Calculated properties

According to rev-vdW-DF2, H adatom on the Mo(110) surface with an initial N areal density of 6.8 nm⁻² (1.75 nm² cell) has a shortest H–Mo bond length between adsorbate and surface of 1.91 Å.